Simulation summary

At the HSE level, a substitutional Se atom (SeGe) in germanium-I (neutral) (remark: rough, as its electronic state depends on the k-points; the force constants are rough) shows an on-site spring constant k_min of selenium in the most compliant direction of 5.5 eV/Å², an on-site IFC of Se (intermediate axis) of 5.5 eV/Å² and a largest eigenvalue of the on-site force-constant matrix of Se of 6.6 eV/Å².